Calculations on the reaction [C2H3O2]* + Ru(acac)2(CO)2 → [C2H3O2]Ru(acac)2(CO)* + CO (Ru(acac)2(CO)2 = bis(acetylacetonato)dicarbonylruthenium) at a full inhibitor layer of acetic acid (bound by AcOH + OH* → C2H3O2* + H2O; 3.4 per nm²), less one molecule per cell, on a-SiO$_{2}$ with an OH site density of 4.1 sites/nm² (1.45 nm² periodic slab, gas held at 10 Pa) with transition-state theory on optB88-vdW//r2SCAN+rVV10 (remark: not checked against measurements; an unconfirmed saddle; one patch of a glass that a learned potential made; the slab has a lower form; with estimated vibrations) yield a log10 of the rate constant of the reaction from the adsorbed state in s⁻¹ (250 °C) of -13.0. Calculations on the reaction [C4H8O]* + Ru(tmm)(CO)3 → [C4H8O]Ru(tmm)(CO)2* + CO (Ru(tmm)(CO)3 = tricarbonyl(trimethylenemethane)ruthenium) at a full inhibitor layer of butanal (bound by butanal → C4H8O*; 0.9 per nm²) on amorphous Si$_{3}$N$_{4}$ with 4.3 NH$_{2}$ and 4.3 NH per 100 Å² of surface (1.16 nm² periodic slab, gas held at 10 Pa) with transition-state theory on HSE06-D3(BJ)//r2SCAN+rVV10 (remark: not checked against measurements; a spectator ligand has slipped on or left its metal; its edge-sharing tetrahedra may be unusually reactive; one patch of a glass that a learned potential made; the slab has a lower form; with estimated vibrations) yield a log10 of the rate constant of the reaction from the adsorbed state in s⁻¹ (250 °C) of -15.2.